Computed values

cubic yttrium oxide [Ia-3], interstitial Ta (Ta_i) diffusion, path: the lowest for long-range travel, charge +2; r²SCAN (remark: a change of spin could lower the barrier; the supercell may bias an open shell's anisotropy; not checked against measurements); lowest principal value of the saddle's elastic dipole less the ground state's orientation average (positive if it expands the crystal): -12.6 eV; middle principal value of the saddle's elastic dipole less the ground state's orientation average (positive if it expands the crystal): -0.1 eV; highest principal value of the saddle's elastic dipole less the ground state's orientation average (positive if it expands the crystal): 14.3 eV
gaseous IrOCl2, name: dichlorooxoiridium; binary-encounter-Bethe (BEB) theory on G0W0 levels//ωB97X-D3(BJ) (remark: not checked against measurements); total electron-impact ionization cross section at 70 eV: 13.6 Å²; total electron-impact ionization cross section at 100 eV: 13.3 Å²; total electron-impact ionization cross section at 200 eV: 10.8 Å²; total electron-impact ionization cross section at 500 eV: 6.40 Å²; total electron-impact ionization cross section at 1000 eV: 3.90 Å²
HfO2:Na (6.25 cat%) in the monoclinic P21/c phase with compensating V_O on 4.69% of sites, zero external stress, random alloy modelled by one Hf30Na2O61 SQS; LDA (remark: not checked against measurements); mean optical permittivity: 4.77
gas-phase protolysis Ti(N(CH3)2)4 + (CH3)3CNH2 → Ti((CH3)3CNH)(N(CH3)2)3 + HN(CH3)2; ωB97X-D3(BJ); reaction entropy at 298 K and 1 bar: -7.0 J/(mol K); zero-point contribution to the reaction enthalpy: 1.1 kJ/mol
Rh [Fm-3m], randomly placed Pd atoms on Rh sites, 25.0 per 100 lattice sites; PBEsol; typical distance from Pd to the nearest Pd: 2.69 Å; typical distance from Pd to the nearest Rh: 2.67 Å; typical distance from Rh to the nearest Rh: 2.64 Å
clean InAs(110) slab, etch step *InBr + Br2(g) → *InBr-Br + Br (on 1 As), where Br is shared with In (Br2 splitting its Br-Br bond; once the site has reacted with 1 Br2), lateral cell area of 1.57 nm²; r2SCAN+rVV10 (remark: the saddle covers only a later part of the step); zero-point correction to the activation barrier (from the start of the path): 0.00 eV; zero-point correction to the transition-state energy (relative to the separated reactants): 0.01 eV
an O vacancy near the interface of SiO2 on Ge(001), 2.8 Å into the amorphous SiO2 from interface 2, at a site bonded to 2 Si; HSE06 (remark: one site in one model; this method missed its lab check); isotropic Si-29 hyperfine coupling of the atom with the most spin (charge state +1): -1142.1 MHz
free-standing Hf0.5Zr0.5O2 slab (parent phase: monoclinic P21/c, orientation: (110), cation layers: 8), Hf and Zr planes interleaved one by one, top and bottom faces each gaining 3 O as peroxide per 38 Å² cell; one-shot HSE06 on r2SCAN+rVV10 orbitals and geometries (remark: not checked against measurements; the k-mesh can miss a band edge); electron affinity (from the bulk band edge, face with the higher vacuum level): 3.65 eV; electron affinity (from the bulk band edge, face with the lower vacuum level): 3.15 eV
quartz (silica) [P3221], S_O-Na_i associate, charge 0, spin 1/2, about C1 symmetry, nucleus: Si with 3 O at 1.69 to 1.73 Å and 1 S at 2.24 Å, with the most spin; HSE06; net spin on the atom (in its Voronoi cell): 0.604 electrons; net s spin on the atom (in its PAW sphere): 0.141 electrons; net p spin on the atom (in its PAW sphere): 0.125 electrons; net d spin on the atom (in its PAW sphere): 0.028 electrons
4H-silicon carbide, point defect Ru_Si, 4H polytype, charge +1, spin 1/2, on the hexagonal site of Si, about C1 symmetry, nucleus: Si with 4 C at 1.87 to 1.92 Å, 3.1 Å from the atom with the most spin; HSE06 (remark: sensitive to the k-mesh); net spin on the atom (in its Voronoi cell): 0.018 electrons; net s spin on the atom (in its PAW sphere): 0.004 electrons; net p spin on the atom (in its PAW sphere): 0.011 electrons; net d spin on the atom (in its PAW sphere): 0.002 electrons
clean (-111) face of ZrO2 in the monoclinic phase, surface O atom (bonded to 2 Zr, and to P of the adsorbate; 0.2 Å above the adsorbate-free surface's top heavy atom) beside reacted PCl3 (split into Cl2P (on O and Zr) and Cl (on Zr)), surface coverage 0.75 nm⁻²; HSE06 ΔSCF on r2SCAN+rVV10 geometries (remark: its lab check passed, but had no case like this; other products may be lower); core-level O 1s binding energy (from the vacuum level of the adsorbate-free surface, calibrated to one measured line): 537.28 eV; core-level O 1s binding-energy shift (relative to the substrate's own line): 2.11 eV
freestanding (10-10)-oriented film of wurtzite ZnO (P63mc, 6 cation layers thick), In,N co-doped 2×1 cell, 1 In on Zn and 1 N on O per 34 Å² cell, bare, dopants in the outermost cation layer; r2SCAN+rVV10 (remark: not checked against measurements); shortest distance from In to N: 2.06 Å; mean change in the bond vectors far from the dopants: 0.00 Å